fluorite-type cobalt disilicide, biaxial ε_∥ = +0.75%, (001) plane by PET-OMAD-S (machine-learned potential) => strain energy 1.245 meV atom⁻¹, average in-plane normal stress (+ tensile, − compressive) 2.136 GPa
antimony oxysulfide (Sb₂OS₂), 2D slab, in-plane uniaxial ε = +4.8%, ⊥ shortest lattice translation by r²SCAN => strain energy 6.083 meV atom⁻¹, in-plane uniaxial stress (+ tensile, − compressive) 0.956 N/m
TiGeO4 [Cmmm], +0.5% biaxial strain in the (010) plane by PET-OMAD-S (machine-learned potential) => strain energy 0.903 meV atom⁻¹, average in-plane normal stress (+ tensile, − compressive) 2.987 GPa
monoclinic GeSiN₂O [Cm], biaxial ε_∥ = -0.75%, (100) plane by PET-MAD-S 1.6 (machine-learned potential) => strain energy 1.403 meV atom⁻¹, average in-plane normal stress (+ tensile, − compressive) -2.360 GPa
tetragonal Ga₄P₃As [P4̄m2], biaxial ε_∥ = -1.6%, (001) plane by LDA => strain energy 4.766 meV atom⁻¹, average in-plane normal stress (+ tensile, − compressive) -2.354 GPa
hexagonal cupric selenide, biaxial ε_∥ = -1.6%, (0001) plane by PET-OMat-S (machine-learned potential) => strain energy 6.279 meV atom⁻¹, average in-plane normal stress (+ tensile, − compressive) -3.200 GPa
monoclinic VTi₃C₂N₂ [Cm], (001)-plane biaxial strain: -3.6%, cell clamped out of plane by GFN1-xTB (tight binding) => strain energy 44.76 meV atom⁻¹, average in-plane normal stress (+ tensile, − compressive) -24.82 GPa
hexagonal Ru₆Ge₂Si [P6̄], biaxial ε_∥ = +0.5%, (0001) plane by PET-OMAD-S (machine-learned potential) => strain energy 0.811 meV atom⁻¹, average in-plane normal stress (+ tensile, − compressive) 1.866 GPa
SbVTe₄, 2D slab, in-plane uniaxial ε = +1.5%, ⊥ shortest lattice translation by PBE (remark: doubtful) => strain energy 1.488 meV atom⁻¹
LiCa4GaAs4 [Cm], +2.4% uniaxial strain along [001], other dimensions held by PBE => strain energy 2.418 meV atom⁻¹, uniaxial stress (tension positive) 1.310 GPa
orthorhombic Ni₂Pd₃Co [Amm2], (001)-plane biaxial strain: +3%, cell clamped out of plane by EAM (force field) => strain energy 25.27 meV atom⁻¹, average in-plane normal stress (+ tensile, − compressive) 9.701 GPa
CaHgOS [P63mc], +0.8% biaxial strain in the (0001) plane by PBEsol => strain energy 0.849 meV atom⁻¹, average in-plane normal stress (+ tensile, − compressive) 0.866 GPa